Calculated properties

BaSrCaMgSi2O8 (space group P3m1), (11-20) facet; r2SCAN; surface energy: 1.08 J/m2